DFT results

| Crystal | Space group | Case | Method | Remark | Result |
|---|---|---|---|---|---|
| Mo2V | P-3m1 | - | PBEsol+DMFT | - | long-time d-shell moment in the paramagnet (maximum over sites) 0.110 Bohr magnetons; largest equal-time local magnetic moment of any d shell 1.850 Bohr magnetons; mass enhancement m*/m 1.159 |
| ZrNi2B2 | I4/mmm | - | PBEsol+DMFT | - | long-time d-shell moment in the paramagnet (maximum over sites) 0.092 Bohr magnetons; largest equal-time local magnetic moment of any d shell 1.077 Bohr magnetons; mass enhancement m*/m 1.199 |
| tetragonal zircon bismuth orthovanadate | - | +4.5% axial strain along [001] at fixed cross-section | PBEsol+DMFT | - | long-time d-shell moment in the paramagnet (maximum over sites) 0.000 Bohr magnetons; largest equal-time local magnetic moment of any d shell 1.481 Bohr magnetons |
| CoFe2Ir6 | P-31m | under biaxial strain of +4.5% in the (0001) plane, other dimensions fixed | PBEsol+DMFT | - | long-time d-shell moment in the paramagnet (maximum over sites) 2.382 Bohr magnetons; largest equal-time local magnetic moment of any d shell 2.695 Bohr magnetons |
| Co7Mn | P4/mmm | - | PBEsol+DMFT | - | long-time d-shell moment in the paramagnet (maximum over sites) 2.483 Bohr magnetons; largest equal-time local magnetic moment of any d shell 2.989 Bohr magnetons |
| Au2MgMnN2Ni4 | I4/mmm | - | PBEsol+DMFT | not the ground state | long-time d-shell moment in the paramagnet (maximum over sites) 3.450 Bohr magnetons; largest equal-time local magnetic moment of any d shell 3.625 Bohr magnetons |
| Ba2V2Se2OF2 | I4/mmm | - | PBEsol+DMFT | not the ground state | long-time d-shell moment in the paramagnet (maximum over sites) 2.908 Bohr magnetons; largest equal-time local magnetic moment of any d shell 3.010 Bohr magnetons |
| HfNb | Cmmm | - | PBEsol+DMFT | - | long-time d-shell moment in the paramagnet (maximum over sites) 0.191 Bohr magnetons; largest equal-time local magnetic moment of any d shell 1.763 Bohr magnetons; mass enhancement m*/m 1.086 |
| zinc-blende manganese monotelluride | - | - | PBEsol+DMFT | not the ground state | long-time d-shell moment in the paramagnet (maximum over sites) 4.826 Bohr magnetons; largest equal-time local magnetic moment of any d shell 4.843 Bohr magnetons |
| BaLaO6RuSr | R3 | -1.5% [11-20] uniaxial strain | PBEsol+DMFT | not the ground state | long-time d-shell moment in the paramagnet (maximum over sites) 2.399 Bohr magnetons; largest equal-time local magnetic moment of any d shell 2.708 Bohr magnetons |
| BaRh2GeAs | I4mm | +1.5% biaxial strain in the (001) plane | PBEsol+DMFT | - | long-time d-shell moment in the paramagnet (maximum over sites) 0.065 Bohr magnetons; largest equal-time local magnetic moment of any d shell 1.191 Bohr magnetons; mass enhancement m*/m 1.063 |
| B6NbSc2 | P6/mmm | - | PBEsol+DMFT | - | long-time d-shell moment in the paramagnet (maximum over sites) 0.050 Bohr magnetons; largest equal-time local magnetic moment of any d shell 1.672 Bohr magnetons; mass enhancement m*/m 1.021 |